DFT results

| Formula | Symmetry | Case | Theory | Remark | Result |
|---|---|---|---|---|---|
| beta-nickel sulphide | - | Cl(S) center, 16.7% Cl substitution | GGA-PBEsol | - | density of states N(E) averaged over approximately EF ± 0.4 eV 0.630 states/eV per atom |
| SnHfSiGeO8 | I-4, tetragonal | - | r²SCAN | doubtful | hole effective mass mh* harmonically averaged over directions 1.496 m₀ |
| Al2Si2O7(001) slab | C2/c, monoclinic | 8.8 Å thick layer | MACE-MPA-0 (machine-learned potential) | - | surface energy σ 1.34 J m-2 |
| ordered CdTe0.75Se0.25 | P-43m, cubic | neutral Cd(i) center, 32-atom host supercell | GGA-PBEsol | doubtful | net spin magnetic moment per cell 0.248 μB; maximum spin magnetic moment on a single atom 0.061 μB |